crystal & case & method & remark & ⁶⁷Zn isotropic hyperfine interaction A_iso [MHz] & axial component (A∥ − A_iso)/2 of the ⁶⁷Zn hyperfine tensor [MHz] \\
\hline
zincite (ZnO) & Pd(Zn) center, charge 0, spin 1, about Cs symmetry, nucleus: Zn with 4 O at 1.96 to 1.98 Å, 3.16 Å from the atom with the most spin, mean of 2 alike & r²SCAN on HSE06 geometries & the isotropic part lacks core polarization & -1.91 & -0.46 \\
α-Al₂O₃ & (C(Al) + Zn(Al)) complex, charge -1, spin 1/2, about C1 symmetry, nucleus: Zn with 6 O at 1.92 to 2.20 Å, part of the defect, 2.84 Å from the atom with the most spin & DD-PBE0 on HSE06 geometries & the isotropic part lacks core polarization & 1.27 & 0.28 \\